Calculated properties

Q: What does DFT-PBEsol give for Ti₃Pt₂Ni (P2₁/m)?
A: The mean radius of the first coordination shell around the titanium site is 2.802 Å.

Task: estimate the DFT (r2SCAN) result for Ti₃CoBi (P2₁/m).
Answer: mean radius of the first coordination shell around the titanium site 2.766 Å

Q: What does DFT (r2SCAN) give for AlTi (C2/m)?
A: The mean radius of the first coordination shell around the titanium site is 2.818 Å.

Task: estimate the DFT-PBEsol result for Co2Ti3Ge4 (C2/m).
Answer: mean radius of the first coordination shell around the titanium site 2.768 Å

Q: What does DFT (r2SCAN) give for TiNi₃Si₂ (C2/m)?
A: The mean radius of the first coordination shell around the titanium site is 2.876 Å.

Task: estimate the DFT (r2SCAN) result for Ti₃Si₄ (C2/m).
Answer: mean radius of the first coordination shell around the titanium site 2.757 Å

Task: estimate the DFT (r2SCAN) result for Ti₃Ni₂Si₃Ge (Cm).
Answer: mean radius of the first coordination shell around the titanium site 2.790 Å

Task: estimate the DFT-PBEsol result for Ti₅Te₆Se₂ (C2/m).
Answer: mean radius of the first coordination shell around the titanium site 2.766 Å